Computed values

| formula | system | method | height gain of the SiF after 9.38 fs [Å] | height gain of the SiF after 19.89 fs [Å] | height gain of the SiF after 33.26 fs [Å] | height gain of the SiF after 49.62 fs [Å] | height gain of the SiF after 67.88 fs [Å] | height gain of the SiF after 90.71 fs [Å] |
|---|---|---|---|---|---|---|---|---|
| Cl-terminated Si(111) (initially one Cl per surface Si) with 0.9 Cl atoms per nm² replaced by F | recoil ejection of SiF from the surface, kick along the outward normal to the group SiF as a whole, which has 3 Si-Si bonds to the surface and whose Si lies 2.07 Å below the highest atom, 1.15 nm² cell at 0 K, one trajectory after a recoil of 7.732 eV | r2SCAN molecular dynamics | 0.52 | 1.03 | 1.54 | 2.03 | 2.52 | 3.06 |